compound, space group, system, theory, remark, formation energy [eV]
rocksalt ScN, "Fm-3m, No. 225", "neutral native N interstitial, 54-atom cell, Sc-rich growth conditions", PBE, doubtful: it includes the strain energy of another functional's geometry, 8.0
monoclinic MgSr2B2S6, "C2/m, No. 12", "neutral Sr vacancy, 33-atom host supercell, chemical potentials taken from the elemental phases", RPBE, doubtful: it includes the strain energy of another functional's geometry, 5.0
hexagonal ordered Ta0.5Nb0.5N, "P-6m2, No. 187", "neutral N vacancy, 48-atom host supercell, chemical potentials taken from the elemental phases", PBEsol, -, 3.0
trigonal VWS3Se, "P3m1, No. 156", "neutral S vacancy (site 3 of 3), 24-atom host supercell, chemical potentials taken from the elemental phases", LDA, doubtful: it includes the strain energy of another functional's geometry, 1.9
trigonal GaIn3Se3S, "P3m1, No. 156", "neutral In vacancy (next to 1 In and 3 Se), 32-atom host supercell, chemical potentials taken from the elemental phases", rVV10, -, 2.6
rhombohedral NbTaLi2O6, "R3, No. 146", "neutral Li vacancy (site 1 of 2), 40-atom host supercell, chemical potentials taken from the elemental phases", SevenNet-0 (machine-learned potential), -, 4.3
rhombohedral AuNa3S2, "R-3c, No. 167", "neutral S vacancy, 24-atom host supercell, chemical potentials taken from the elemental phases", PBEsol, -, 2.8
trigonal Si3C, "P3m1, No. 156", "neutral Si vacancy (site 8 of 9), 36-atom cell, C-rich growth conditions", PBE, -, -0.1
trigonal ordered In0.5Al0.5N, "P3m1, No. 156", "neutral Al vacancy, 36-atom host supercell, chemical potentials taken from the elemental phases", PBEsol, -, 8.7
trigonal SnHfS4, "P3m1, No. 156", "neutral Sn vacancy, 24-atom host supercell, chemical potentials taken from the elemental phases", LDA, doubtful: it includes the strain energy of another functional's geometry, 3.6
trigonal Si2CGe, "P3m1, No. 156", "neutral Ge vacancy, 36-atom host supercell, chemical potentials taken from the elemental phases", r²SCAN+D3(BJ), doubtful: it includes the strain energy of another functional's geometry, -0.9
Hf3ZrO8, Amm2, "neutral Hf vacancy (site 1 of 2), 24-atom cell, from the pure elements", WC, doubtful: it includes the strain energy of another functional's geometry, 16.7